crystal, symmetry, case, functional, result
Al2NP, R3m, "-4.5% biaxial strain in the (0001) plane, other dimensions held", DFT (r2SCAN), ΔE vs. the undeformed cell 57.54 meV atom⁻¹; ⟨σ∥⟩ (tension positive) -14.24 GPa
ScIn2AlN4, "Cmmm, orthorhombic", "ε_[001] = -3%, uniaxial", PET-MAD-S 1.6 (machine-learned potential), ΔE vs. the undeformed cell 11.23 meV atom⁻¹; uniaxial stress (tension positive) -11.02 GPa
AgAl4, "R-3m, rhombohedral", "uniaxially strained by +2% along [11-20], zero transverse strain", PET-OMAD-S (machine-learned potential), ΔE vs. the undeformed cell 2.363 meV atom⁻¹; uniaxial stress (tension positive) 2.260 GPa
2H-WSe2, -, "ε_[11-20] = +3%, uniaxial", r²SCAN+D3(BJ), ΔE vs. the undeformed cell 10.12 meV atom⁻¹; uniaxial stress (tension positive) 5.134 GPa